Computed values

tetragonal Ca2PdZn in P4/mmm
functional: DFT-r2SCAN
absorption of a small sphere in water (400 to 700 nm): 39 μm²/μm³
absorption of a small sphere in water (700 to 1350 nm): 6.2 μm²/μm³

monoclinic Ca2NbMoO6 in C2/m
functional: r²SCAN+U
elastic constant (C44): 98.1 GPa
elastic constant (C55): 97.1 GPa
elastic constant (C66): 56.7 GPa
elastic constant (C15): 23.0 GPa
elastic constant (C25): -32.8 GPa
elastic constant (C35): -30.0 GPa

monoclinic RbMgZrSe3 in P21/m
functional: DFT-HSE06
sizes of the largest moments within atomic spheres (Zr): 0.52 μB

monoclinic Pd2GeO6 in C2/m
functional: r²SCAN+rVV10 shifted to the HSE06 gap
onset of direct absorption at 1 per μm: 3.22 eV
calculated onset above band gap: 0.38 eV
onset of direct absorption at 10 per μm: 3.58 eV
direct absorption at 589 nm: 0.00 per μm
efficiency of an ideal solar cell 0.5 μm thick by direct absorption: 2.3 %

rhombohedral Mo2C in R-3m
functional: DFT-r2SCAN
mean Bader charge (Mo): 0.73 e
mean Bader charge (C): -1.46 e

orthorhombic Ti6AgIn5 in Cmmm
functional: DFT-r2SCAN
mean Bader basin volume (Ti): 13.7 Å³
mean Bader basin volume (Ag): 22.9 Å³
mean Bader basin volume (In): 24.5 Å³

orthorhombic RbVO3 in Pbcm
functional: r²SCAN shifted to the HSE06 gap
onset of direct absorption at 1 per μm: 4.74 eV
calculated onset above band gap: 0.06 eV
onset of direct absorption at 10 per μm: 4.86 eV
direct absorption at 589 nm: 0.00 per μm
efficiency of an ideal solar cell 0.5 μm thick by direct absorption: 0.0 %

tetragonal CaCuAgSi2 in I-4m2
functional: DFT-r2SCAN
states at the Fermi level per eV per atom of its element (Ca 3d): 0.22
states at the Fermi level per eV per atom of its element (Cu 3d): 0.11
states at the Fermi level per eV per atom of its element (Ag 4d): 0.074
states at the Fermi level per eV per atom of its element (Si 3p): 0.35